molybdenum (Mo) (Im-3m, No. 229), substitutional Re on the Mo site at the 1/2⟨111⟩ edge dislocation, Burgers vector b = 1/2⟨111⟩, ξ = ⟨112⟩, glide on (110), linear defect density of 1 per 7.7 Å by GGA-PBEsol => nearest-neighbor distance of Re at the dislocation core 2.46 Å, q_Löwdin(Re) at the dislocation core 0.14 e, separation between the most favourable binding site and the centre of the dislocation core 0.7 Å, excess Voronoi volume of its most stable site in the clean dislocation core -3.3 %